| Formula | Space group | System | Functional | Remark | Substitution energy E_sub [eV] |
|---|---|---|---|---|---|
| Fr₂LuAgBr₆ | I4/mmm, no. 139 | substitutional S impurity at the Br site (S_Br), 1 in 18 | SCAN+rVV10 | doubtful: it includes the strain energy of another functional's geometry | 2.60 |
| Mn₂Fe₂Co | I4/mmm, no. 139 | substitutional vanadium impurity at the Mn site, 1 in 10 | PET-OMat-S (machine-learned potential) | - | -0.57 |
| ScIn₂Hf₄N₇ | C2/m, no. 12 | substitutional Al impurity at the In site (Al_In), 1 in 4 | PBEsol | - | -2.59 |
| Ag4Cl3Br | I-42m | Te substituting for Cl (site 2 of 2), 1 in 12 | HSE06 | doubtful: the k-mesh, or the interpolation on it, may be too coarse | 2.04 |